zircon-type HfSiO₄, substitutional P on the Si site adjacent to substitutional La on the Hf site, q = 0, C2v | HSE06 at r2SCAN's lattice | mean P–O distance (defect P to 4 O neighbours) 1.532 Å